First-principles data

r²SCAN gives a (100)-oriented surface of molybdenum diphosphide (MoP2) [Cmc2_1, #36] (4.7 Å thick) a surface formation energy of 2.36 J m⁻². HSE06 gives Ag substituting for Rh in ScRh2Pt [P4/mmm] (6.25% Ag) a N(E) within ~0.4 eV of EF of 0.596 states/eV per atom. HSE06 gives Pt replacing Ti (PtTi) in NiAs-type titanium monosulfide (on 1 of 18 sublattice sites) (remark: doubtful) a N(E) within ~0.4 eV of EF of 0.435 states/eV per atom. HISS+SOC gives Ca2LaCu [P4mm] a N(E) within ~0.2 eV of EF of 0.987 states/eV per atom and a Fermi-surface average of vF of 2.969 10⁵ m/s. HSE06+D3(BJ) gives a 2D form of Pt1 S5 Se1 Sn2 [Cm, #8] (layer count 1) a calculated band gap of 2.35 eV. MACE-MPA-0 (machine-learned potential) gives La2 Pd1 Pt3 Sn2 [P3m1, #156] an incompressibility of 90 GPa. HSE06 predicts that Bi replacing Sb (BiSb) in O6 Sb1 Sc1 Sr2 [C2/m, #12] (on 1 of 4 sublattice sites) has an energy of substitution of 3.14 eV. B1WC predicts that Sb replacing Bi (SbBi) in Bi1 Cl6 Li2 Rb1 [R-3, #148] (on 1 of 4 sublattice sites) has a calculated largest energy gap near the Fermi level of 4.333 eV and a calculated occupied-unoccupied gap of 4.333 eV. HSE06 gives the (101) surface of SrRuPF [P4/nmm] (14.5 Å film) (remark: doubtful: it includes the strain energy of another functional's geometry) a surface formation energy of 1.14 J m⁻². PBEsol gives Fe replacing Hf (FeHf) in 1T-hafnium ditelluride (on 1 of 9 sublattice sites) (remark: doubtful: the run may have ended in a false, metastable or unconverged electronic or spin state) a N(E) within ~0.4 eV of EF of 0.436 states/eV per atom, a net spin magnetic moment per cell of 0.000 μB and a largest single-site spin moment (m_max) of 0.000 μB. HSEsol predicts that Cu2 Ru1 Sc8 [C2/m, #12] has a N(E) within ~0.4 eV of EF of 0.452 states/eV per atom. BEEF-vdW gives the neutral H interstitial (H(i)) in Al1 Au5 [P-62m, #189] (36-atom simulation cell) a N(E) within ~0.4 eV of EF of 0.296 states/eV per atom.